Simulation summary

W2GeP in P4mm by HSEsol → θD from elastic constants 494.1 K
ScAgSe2 in P-421m by r2SCAN meta-GGA → θD from elastic constants 268.1 K
CuInSn in P42/mmc by GGA-PBEsol → θD from elastic constants 224.1 K
Y₂GaTe in #166 by GGA-PBEsol → θD from elastic constants 253.2 K
NbAl in #187 by GGA-PBEsol → θD from elastic constants 398.3 K
Mo7Al in Cmmm by GGA-PBEsol → θD from elastic constants 428.1 K
AcSBr in #129 by GGA-PBEsol → θD from elastic constants 183.6 K
PbSnZn₂Te₄ in #12 by GGA-PBEsol → θD from elastic constants 177.0 K
Zr3SiO in Cmcm by GGA-PBEsol → θD from elastic constants 486.7 K
Ni₄InSn₇ in #215 by HSE06 hybrid DFT → θD from elastic constants 285.2 K
Cs₂KBr₃ in #164 by GGA-PBEsol → θD from elastic constants 126.3 K
MgGa2S3Te in P1 by GGA-PBEsol → θD from elastic constants 258.2 K
SnPb₃S₃Se in #47 by GGA-PBEsol → θD from elastic constants 230.0 K
K₂MgSiS₄ in #121 by GGA-PBEsol → θD from elastic constants 301.7 K
MgY₂HfO₆ in #148 by GGA-PBEsol → θD from elastic constants 470.6 K
Ba₂PI in #160 by GGA-PBEsol → θD from elastic constants 170.1 K
HfTiPdCu in #99 by GGA-PBEsol → θD from elastic constants 334.4 K
CsZnInBr₆ in #149 by GGA-PBEsol → θD from elastic constants 123.0 K
Sr₂CaWO₆ in #12 by HSE06 hybrid DFT → θD from elastic constants 427.4 K
D022 MoNi3 in I4/mmm by GGA-PBEsol → θD from elastic constants 489.9 K
BeAg₂SnSe₄ in #82 by GGA-PBEsol → θD from elastic constants 210.1 K
Co₃Rh in #221 by GGA-PBEsol → θD from elastic constants 487.9 K
Ba₂Zn₂Sb₂O in #194 by GGA-PBEsol → θD from elastic constants 259.2 K
Ta₅W₃N₈ in #12 by MACE-MPA-0 (machine-learned potential) → θD from elastic constants 503.1 K